DFT results

harmonic transition-state theory on rev-vdW-DF2 predicts that the elementary step CH3CH2CH2CH2* → CH3CH2CH2CH* + H* on the Ru/Si-terminated (110) surface of RuSi in the CsCl structure type (remark: this method missed its lab check on barriers) has a log10 of the forward rate constant in s⁻¹ (200 °C) of 5.7, a log10 of the forward rate constant in s⁻¹ (300 °C) of 7.0, a log10 of the forward rate constant in s⁻¹ (400 °C) of 7.9 and a log10 of the backward rate constant in s⁻¹ (300 °C, per site at unit coverages) of 9.8. harmonic transition-state theory on r²SCAN+rVV10//rev-vdW-DF2 predicts that the formation of SiH3* and H* from SiH4* on the Co/Si-terminated CoSi(100) slab with Cl preadsorbed at an areal density of 8.5 nm⁻² (surface cell area 1.17 nm²) (remark: the same calculation in rev-vdW-DF2 missed its lab check on clean surfaces' barriers; the surface itself rearranges; the energy of spin polarization is rev-vdW-DF2's; the slab's lower magnetic state isn't used) has a log10 of the forward rate constant in s⁻¹ (200 °C) of 2.5, a log10 of the forward rate constant in s⁻¹ (300 °C) of 3.8, a log10 of the forward rate constant in s⁻¹ (400 °C) of 4.8, a log10 of the backward rate constant in s⁻¹ (300 °C, per site at unit coverages) of 6.3 and a log10 of the reaction probability per collision from the gas (300 °C, if the layer doesn't block it) of -8.3. harmonic transition-state theory on rev-vdW-DF2 predicts that the reaction MoH(EtCp)* → MoH* + (EtCp)* on Mo(110) (remark: this method missed its lab check on barriers; the saddle has no imaginary mode on a rigid slab) has a log10 of the forward rate constant in s⁻¹ (200 °C) of 7.6, a log10 of the forward rate constant in s⁻¹ (300 °C) of 8.6, a log10 of the forward rate constant in s⁻¹ (400 °C) of 9.3 and a log10 of the backward rate constant in s⁻¹ (300 °C, per site at unit coverages) of 10.2. harmonic transition-state theory on RPBE//rev-vdW-DF2 predicts that the reaction Al(CH3CH(CH2)CH3)2* → Al(CH3CH(CH2)CH3)* + CH3CH(CH2)CH3* on Al-terminated Al3Ti(110) (remark: no saddle was found on the path) has a log10 of the forward rate constant in s⁻¹ (200 °C) of 10.4, a log10 of the forward rate constant in s⁻¹ (300 °C) of 10.8, a log10 of the forward rate constant in s⁻¹ (400 °C) of 11.2 and a log10 of the backward rate constant in s⁻¹ (300 °C, per site at unit coverages) of 9.7.